Computed values

We ran rev-vdW-DF2 on Mo(PF)F* → MoF* + PF* on Mo(110) and found that its Mo-P distance in the transition state (breaking bond) is 4.18 Å, its magnitude of the transition state's imaginary frequency (rigid slab) is 65 cm-1, its net Bader charge on the adsorbate in the transition state is -0.76 e and its zero-point correction to the forward barrier is 0.00 eV.